{"compound": "1L-Ga2Se3 (α-In2Se3 type)", "system": "uniform polarization reversal at fixed lattice, starting with the fourfold metal below and sixfold above, s is the path length over all atoms", "method": "r²SCAN+rVV10", "remark": "not checked against measurements", "energy relative to the start at s = 2.31 Å [meV per 5-atom cell]": 39.9, "energy relative to the start at s = 2.58 Å [meV per 5-atom cell]": 35.3}